First-principles data

trigonal CaMgScN2 [P3m1, no. 156] | r2SCAN meta-GGA | volumetric mass density: 2.90 g/cm³ | signed distance to the hull of all other phases (positive above): 125 meV/atom | cohesive energy of the solid: 4.74 eV atom⁻¹ | Fermi-level density of states: 0.14 per eV per atom
Zn2BeSe3 [Cmc21] | r2SCAN+rVV10 | K0: 72 GPa
CuInS2 [Pmc21] | r2SCAN meta-GGA | net magnetization: 0.00 μB/atom
tetragonal PtAu4 [I4/mmm, no. 139] | r2SCAN, from the Fermi surface | mean plasma frequency: 7.18 eV
orthorhombic Ni3ZnAlGe5 (112) surface [Immm, no. 71], no spin | DFT (PBEsol) | surface energy σ: 1.00 J m-2
tetragonal CuCd2InS4 [I-4, no. 82] | r2SCAN+rVV10 | ΔHf: -0.70 eV atom⁻¹
Sc4Se5S [C2/m] | HSE06 hybrid DFT | ΔHf: -1.88 eV atom⁻¹
1T-zirconium(IV) selenide | DD-r2SCANH with spin-orbit coupling | smallest vertical gap relative to the band gap Eg, both from DD-r2SCANH: 0.88 eV